A Hf vacancy (V_Hf) in ordered Hf0.5Zr0.5O2 (Pc, No. 7) (polar orthorhombic phase, Hf and Zr in alternate (001) planes, charge -1, spin 1/2, about C1 symmetry, nucleus: Zr with 7 O at 1.98 to 2.29 Å, 4.63 Å from the atom with the most spin) was studied in r2SCAN on HSE06 geometries (remark: the state is in doubt; the isotropic part lacks core polarization; in a test radical the isotropic part was over 25% off the all-electron value), where its b(⁹¹Zr) (axial hf coupling, A∥ = a + 2b) equals -0.94 MHz.
Within r2SCAN on HSE06 geometries, interstitial H in monoclinic ZrO2 (P21/c) (charge 0, spin 1/2, about C1 symmetry, nucleus: Zr with 7 O at 2.05 to 2.29 Å, 3.32 Å from the atom with the most spin) (remark: hardly checked against measurements for such a metal; this charge is never the stable one; the orbital term is left out, and may be large; the isotropic part lacks core polarization; in a test radical the isotropic part was over 25% off the all-electron value) is found to have a b(⁹¹Zr) (axial hf coupling, A∥ = a + 2b) of -1.51 MHz.
Within PBEsol on HSE06 geometries, Zr on Si's site next to interstitial O in alpha-quartz SiO2 (P3221) (charge +2, spin 1, about C1 symmetry, nucleus: Zr with 5 O at 1.89 to 2.36 Å, part of the defect, 3.45 Å from the atom with the most spin) (remark: the isotropic part lacks core polarization) is found to have a b(⁹¹Zr) (axial hf coupling, A∥ = a + 2b) of -0.07 MHz.
A vacancy of Zr in ZrSiO4 (I41/amd) (charge +1, spin 1/2, about C1 symmetry, nucleus: Zr with 8 O at 2.09 to 2.30 Å, 4.21 Å from the atom with the most spin) was studied in HSE06 (remark: the state is in doubt; the isotropic part lacks core polarization), where its b(⁹¹Zr) (axial hf coupling, A∥ = a + 2b) equals -0.14 MHz.